DFT results

- substitutional Sc at the Si site 3.3 Å below the Ni/Si-terminated NiSi(010) surface, unit cell with b < a < c: rev-vdW-DF2 height of Sc above the clean surface's top atoms -3.17 Å, displacement of Sc from the lattice site 0.36 Å, distance from Sc to the nearest Ni 2.46 Å, distance from Sc to the nearest Si 2.81 Å, Bader charge of Sc 1.42 e, largest displacement of a host atom 0.51 Å
- Rh(111) with one Rh atom 4.3 Å below the surface replaced by Sc: rev-vdW-DF2 height of Sc above the clean surface's top atoms -4.32 Å, displacement of Sc from the lattice site 0.02 Å, distance from Sc to the nearest Rh 2.69 Å, Bader charge of Sc 1.43 e, largest displacement of a host atom 0.08 Å
- substitutional Sc at the Ru site 2.1 Å below the Al/Ru-terminated RuAl(110) surface: rev-vdW-DF2 height of Sc above the clean surface's top atoms -1.85 Å, displacement of Sc from the lattice site 0.26 Å, distance from Sc to the nearest Ru 2.63 Å, distance from Sc to the nearest Al 2.73 Å, Bader charge of Sc 1.25 e, largest displacement of a host atom 0.44 Å
- substitutional Sc at the Rh site 2.3 Å below the Al/Rh-terminated RhAl(110) surface: rev-vdW-DF2 height of Sc above the clean surface's top atoms -1.85 Å, displacement of Sc from the lattice site 0.40 Å, distance from Sc to the nearest Rh 2.60 Å, distance from Sc to the nearest Al 2.73 Å, Bader charge of Sc 1.26 e, largest displacement of a host atom 0.46 Å